| compound | system | theory | remark | result |
|---|---|---|---|---|
| a 3-atom W cluster on α-cristobalite SiO2(101) with 4.9 F per nm² | lowest form found, unreacted with the surface | r²SCAN+rVV10 | this method missed its lab check; a much lower form may have been missed; rests on an intact structure that is metastable against reacting with the surface; the flat form isn't level | binding energy per atom against isolated adatoms (positive if bound) 2.96 eV; energy to detach one atom as an isolated adatom 4.57 eV; energy per atom relative to the bulk metal 5.13 eV; binding energy per atom against free atoms (positive if bound) 3.22 eV |
| cluster of 6 Mn atoms on TiN(111) where the next N layer is replaced in full by NH | lowest form found, unreacted with the surface | GGA-PBEsol | the same calculation in r2SCAN+rVV10 missed its lab check; a larger cell may hold a lower, longer shape; rests on an intact structure that is metastable against reacting with the surface; an idealized termination | binding energy per atom against isolated adatoms (positive if bound) 0.07 eV; binding energy per atom against free atoms (positive if bound) 2.98 eV; energy to split into adsorbed clusters of 3 and 3 atoms -2.25 eV |
| a 4-atom Au cluster on bare Si(100), with buckled dimers (p(2×2)) | lowest form found, unreacted with the surface | rev-vdW-DF2 | the same calculation in r2SCAN+rVV10 missed its lab check; may include a change of the surface itself; rests on an intact structure that is metastable against reacting with the surface | binding energy per atom against isolated adatoms (positive if bound) 0.03 eV; energy to detach one atom as an isolated adatom 0.17 eV |
| Rh_4/c-TaN(100) (clean surface, distorted cubic substrate) | lowest form found, unreacted with the surface | r²SCAN+rVV10 | this method missed its lab check; the slab's magnetism may be an artefact; a soft, vacancy-free slab, unlike the real crystal | binding energy per atom against isolated adatoms (positive if bound) 0.34 eV; energy to detach one atom as an isolated adatom 0.83 eV; energy per atom relative to the bulk metal 0.97 eV; binding energy per atom against free atoms (positive if bound) 4.82 eV; energy to split into adsorbed clusters of 2 and 2 atoms 0.75 eV |